Calculated properties

HfZrSeO5 in Pm, No. 6, -0.5% uniaxial strain parallel to [010] / MVS (remark: doubtful) / hole mass (harmonic mean over directions): 0.665 m_e
ordered Mg0.8Zn0.2Se in R3m, No. 160 / DFT-PBEsol / hole mass (harmonic mean over directions): 0.452 m_e / shear modulus (Hill average): 16.65 GPa / Young's modulus (Hill average): 45.03 GPa / elastic constant C11: 78.12 GPa / elastic constant C12: 38.70 GPa